{"formula": "Ni2LaAsN", "sg": "No. 63", "xc": "DFT (LDA)", "density of electronic states g(E) within roughly 0.4 eV on either side of the Fermi level [states/eV per atom]": 0.693}
{"formula": "PtLa2CaO", "sg": "No. 123", "xc": "DFT-PBEsol", "C33 [GPa]": 150.9, "C44 [GPa]": 20.63, "ħω_p (directional average) [eV]": 4.486, "intraband plasma energy for polarisation parallel to the basal plane [eV]": 4.308, "c-axis Drude plasma frequency [eV]": 4.822, "bulk resistivity × MFP, directional mean [10⁻¹⁶ Ω m²]": 12.13}
{"formula": "PtNiCo2La2As4", "sg": "No. 21", "xc": "DFT-PBEsol", "volume [Å^3/atom]": 17.5}
{"formula": "HgZn3Te3S", "sg": "Cm", "xc": "PET-OMAD-S (machine-learned potential)", "volume [Å^3/atom]": 27.2}